Compound	Case	Theory	Remark	Average BEC of Cd along a [e]	Mean Cd BEC along b [e]	Mean cadmium Born dynamical charge along c [e]	Average BEC of Sn along a [e]	Mean Sn BEC along b [e]	Mean tin Born dynamical charge along c [e]
perovskite compound CdSnO3	stress-free, space group Pnma, pseudocubic axes a ≤ b ≤ c	PBEsol on r2SCAN+rVV10 geometries	not checked against measurements	2.55	2.55	2.49	4.26	4.26	4.25